[AM05] rutile VO2 (space group P42/mnm), at 4.5 GPa: electronic DOS in a window of about ±0.2 eV centered on the Fermi energy = 0.525 states/eV per atom, degree of spin polarisation around E_F = 70.57 %, highest spin moment of any atom = 0.985 μB
[DFT (PBEsol)] hexagonal V4ZnSnC2 (space group P-6m2): electronic DOS in a window of about ±0.2 eV centered on the Fermi energy = 0.651 states/eV per atom, VRH shear modulus G = 105.7 GPa, Young's modulus E in the Hill approximation = 262.6 GPa, elastic stiffness constant C11 = 321.0 GPa, elastic stiffness constant C12 = 99.75 GPa, elastic stiffness constant C13 = 101.9 GPa
[DFT (PBEsol)] rhombohedral Mo2Ru4AgAl (space group R-3m): electronic DOS in a window of about ±0.2 eV centered on the Fermi energy = 0.347 states/eV per atom
[hybrid DFT (HSE06)] AgAuSn (space group I4mm): electronic DOS in a window of about ±0.2 eV centered on the Fermi energy = 0.252 states/eV per atom, average Fermi velocity = 11.59 10⁵ m/s
[DFT (PBEsol)] orthorhombic PdPtSi2 (space group Pmn2_1), at the lattice parameters of CoPtSi2: electronic DOS in a window of about ±0.2 eV centered on the Fermi energy = 0.246 states/eV per atom
[hybrid DFT (HSE06)] W2GeSi3 (space group P4mm): electronic DOS in a window of about ±0.2 eV centered on the Fermi energy = 0.051 states/eV per atom, VRH shear modulus G = 204.1 GPa, Young's modulus E in the Hill approximation = 472.3 GPa, ν (Hill average) = 0.157, longitudinal sound speed in the polycrystalline material = 6.893 km/s, polycrystalline transverse sound velocity = 4.397 km/s
[hybrid DFT (HSE06)] trigonal Nb2W2CN3 (space group P3m1): electronic DOS in a window of about ±0.2 eV centered on the Fermi energy = 0.225 states/eV per atom
[DFT (r2SCAN)] monoclinic BaAuAgSnGe (space group C2): electronic DOS in a window of about ±0.2 eV centered on the Fermi energy = 0.343 states/eV per atom
[DFT (r2SCAN)] tetragonal BaCuSn (space group P4/nmm): electronic DOS in a window of about ±0.2 eV centered on the Fermi energy = 0.574 states/eV per atom, direction-averaged Drude plasma frequency = 3.436 eV, free-carrier plasma energy in the ab plane = 4.170 eV, bare c-axis plasma frequency ω_p,c = 0.802 eV, ⟨ρλ⟩ (orientational average) = 20.05 10⁻¹⁶ Ω m², (ρλ)_ab = 13.64 10⁻¹⁶ Ω m²
[r2SCAN+SOC] EuAl2GaSi (space group I4mm): electronic DOS in a window of about ±0.2 eV centered on the Fermi energy = 0.575 states/eV per atom, highest spin moment of any atom = 6.466 μB, maximum absolute local orbital moment = 0.242 μB
[DFT (r2SCAN)] cubic Co7Al (space group Fm-3m), [001] axis strained uniaxially by +1.5%: electronic DOS in a window of about ±0.2 eV centered on the Fermi energy = 0.662 states/eV per atom, degree of spin polarisation around E_F = -62.89 %, highest spin moment of any atom = 1.920 μB, E(ε) − E(0) = 0.376 meV per atom, stress along the uniaxial loading direction (positive for tension) = 0.951 GPa
[DFT (r2SCAN)] tetragonal BaSb2O6 (space group P4/mmm): electronic DOS in a window of about ±0.2 eV centered on the Fermi energy = 0.190 states/eV per atom
[HISS] Sn5Ge2Pb3 (space group Imm2): electronic DOS in a window of about ±0.2 eV centered on the Fermi energy = 0.121 states/eV per atom
[hybrid DFT (HSE06)] Al3Cu2 (space group I4/mmm), at 4 GPa: electronic DOS in a window of about ±0.2 eV centered on the Fermi energy = 0.264 states/eV per atom
[DFT (r2SCAN)] rhombohedral Ti2InS (space group R3m): electronic DOS in a window of about ±0.2 eV centered on the Fermi energy = 0.796 states/eV per atom, average Fermi velocity = 2.610 10⁵ m/s, direction-averaged Drude plasma frequency = 3.220 eV, free-carrier plasma energy in the ab plane = 3.692 eV, bare c-axis plasma frequency ω_p,c = 1.961 eV, ⟨ρλ⟩ (orientational average) = 15.41 10⁻¹⁶ Ω m²
[SCAN+rVV10] δ1-MoN: electronic DOS in a window of about ±0.2 eV centered on the Fermi energy = 0.522 states/eV per atom, average Fermi velocity = 6.612 10⁵ m/s
[DFT (LDA)] rhombohedral AgSn2Sb (space group R-3m): electronic DOS in a window of about ±0.2 eV centered on the Fermi energy = 0.424 states/eV per atom, average Fermi velocity = 9.643 10⁵ m/s
[mBEEF] W5Mo4 (space group I4/mmm), -3% biaxial strain in the (100) plane: electronic DOS in a window of about ±0.2 eV centered on the Fermi energy = 0.511 states/eV per atom
[DFT (r2SCAN)] LuTi2Ga4 (space group I4/mmm): electronic DOS in a window of about ±0.2 eV centered on the Fermi energy = 0.698 states/eV per atom
[DFT (LDA)] tetragonal Ti4NiCu (space group P4/mmm): electronic DOS in a window of about ±0.2 eV centered on the Fermi energy = 0.590 states/eV per atom
[hybrid DFT (HSE06)] V2GaC (space group R3m), on the lattice of Ta2GaC: electronic DOS in a window of about ±0.2 eV centered on the Fermi energy = 0.561 states/eV per atom, average Fermi velocity = 3.279 10⁵ m/s
[DFT (LDA)] tetragonal V2Sn (space group I4/mmm), P = 6 GPa: electronic DOS in a window of about ±0.2 eV centered on the Fermi energy = 0.693 states/eV per atom, average Fermi velocity = 3.171 10⁵ m/s
[r2SCAN+D3(BJ)-ATM+SOC] tetragonal V2Pd (space group P4/nmm): electronic DOS in a window of about ±0.2 eV centered on the Fermi energy = 0.854 states/eV per atom
[HISS] NiAgTe (space group P4/nmm), on the lattice of NiCuTe: electronic DOS in a window of about ±0.2 eV centered on the Fermi energy = 0.270 states/eV per atom
[r2SCAN+rVV10] orthorhombic ordered LaZn0.5Cd0.5 (space group Pmm2): electronic DOS in a window of about ±0.2 eV centered on the Fermi energy = 0.869 states/eV per atom, average Fermi velocity = 3.141 10⁵ m/s
[DFT (r2SCAN)] La4Zn2O (space group I4/mmm): electronic DOS in a window of about ±0.2 eV centered on the Fermi energy = 0.438 states/eV per atom
[HSE12s] tetragonal Heusler FeRh2Sb: electronic DOS in a window of about ±0.2 eV centered on the Fermi energy = 0.231 states/eV per atom, degree of spin polarisation around E_F = 7.62 %, highest spin moment of any atom = 3.526 μB
[HISS] laitakarite (Bi4Se2S), P = 3 GPa: electronic DOS in a window of about ±0.2 eV centered on the Fermi energy = 0.055 states/eV per atom
[DFT (r2SCAN)] hexagonal Ti2AgPdGa2 (space group P-6m2): electronic DOS in a window of about ±0.2 eV centered on the Fermi energy = 0.735 states/eV per atom, direction-averaged Drude plasma frequency = 4.739 eV, free-carrier plasma energy in the ab plane = 3.007 eV, bare c-axis plasma frequency ω_p,c = 7.022 eV, ⟨ρλ⟩ (orientational average) = 9.673 10⁻¹⁶ Ω m², (ρλ)_ab = 22.96 10⁻¹⁶ Ω m²
[r2SCAN+SOC] L10 AuCu (space group P4/mmm), +2% uniaxial strain along [100], other dimensions held: electronic DOS in a window of about ±0.2 eV centered on the Fermi energy = 0.279 states/eV per atom, average Fermi velocity = 9.775 10⁵ m/s, stress along the uniaxial loading direction (positive for tension) = 3.546 GPa
[DFT (r2SCAN)] CuAl4 (space group R-3m): electronic DOS in a window of about ±0.2 eV centered on the Fermi energy = 0.356 states/eV per atom
[r2SCAN+rVV10] orthorhombic W3Rh (space group Immm): electronic DOS in a window of about ±0.2 eV centered on the Fermi energy = 0.880 states/eV per atom, average Fermi velocity = 3.658 10⁵ m/s